Calculated properties

Formula & Case & Theory & Remark & Result \\
\hline
H interstitial in amorphous InGaZnO4 (cooling rate 270 K/ps) & 168-atom supercell, sample 6, EF at the CBM, referenced to ½H2 & HSE06 (relaxed in HSE06) & a learned potential made the glass; not checked against measurements; includes a lasting rearrangement of the glass & defect formation energy at the lowest-energy site (q = -1, OH beside two trapped electrons) -0.46 eV \\
methylated amorphous SiO2 with 2.8 × 10¹⁴ Si-CH3/cm² and 1.4 × 10¹⁴ OH/cm² (SiOCH model) & reaction O-H* + Ru(C6H6)(chd) → O-Ru(C6H6)(chd·H)* (Ru(C6H6)(chd) = (benzene)(1,3-cyclohexadiene)ruthenium), surface cell area 1.45 nm², p = 10 Pa & transition-state theory on rev-vdW-DF2//r2SCAN+rVV10 & this method missed its lab check on sticking probabilities; a lower path may exist; one patch of a glass that a learned potential made; the slab may have a lower form & Arrhenius activation energy of the reaction from the adsorbed state at 250 °C 0.96 eV; base-10 logarithm of the unimolecular rate constant from the adsorbed state in s⁻¹ at 250 °C 2.4; log10 of the backward rate constant (s⁻¹) at 250 °C 5.2; base-10 logarithm of the per-site forward rate in s⁻¹ at 250 °C, assuming no reverse reaction -6.0 \\